DFT results

Formula & Space group & Case & Functional & Result \\
\hline
CrAlF6 & R-3 & - & PBEsol+SOC & net magnetization 0.38 μB/atom \\
trigonal Sn5Ge2Si5 & P3m1, #156 & neutral Ge-on-Sn antisite defect (site 4 of 5), 36-atom simulation cell, with respect to the elemental phases & r2SCAN & ΔE_f -0.13 eV \\
Ag2ZnSnSTe3 & Cm & As substituting for Te (site 2 of 2), 1 in 12 & MACE-MPA-0 (machine-learned potential) & substitution energy E_sub 0.65 eV \\
RhNiCu2 & R-3m & (11-20) surface, 3.9 Å film & PBEsol & surface energy per unit area 2.31 J/m^2 \\